DFT results

Hf$_2$ZrN$_4$ (C2/m, No. 12)
functional: PBEsol
remark: doubtful: two programs disagree under PBEsol
static dielectric constant: 44.8

ordered Mg$_{0.6}$Zn$_{0.4}$S (I$\bar{4}$m2, No. 119)
functional: PBEsol
static dielectric constant: 7.6